Simulation summary

Au4BrCl3 in Imm2 by HSE06 (remark: doubtful: it includes the strain energy of another functional's geometry) -> E_mix (ref. AuCl and AuBr, both I41/amd) 0.340 meV per atom